First-principles data

formula; space group; case; functional; remark; result
Bi₆Y₅La; C2/m; ε_[100] = -1.6%, uniaxial; PET-MAD-S 1.6 (machine-learned potential); -; "energy relative to the unstrained structure 1.169 meV per atom; uniaxial stress (tension positive) -0.725 GPa"
SnU; R3̄m; ε_[0001] = +2.4%, uniaxial; DFT (r2SCAN); doubtful; energy relative to the unstrained structure 7.416 meV per atom
ScIn3AlN5; Imm2; +1% biaxial strain in the (001) plane; GAM; -; "energy relative to the unstrained structure 1.251 meV per atom; mean in-plane stress σ∥ (positive = tensile) 1.435 GPa"
CuAgCs₂Br₆; I4/mmm; (001)-plane biaxial strain: +3%; vdW-DF-cx; -; "energy relative to the unstrained structure 10.21 meV per atom; mean in-plane stress σ∥ (positive = tensile) 1.666 GPa"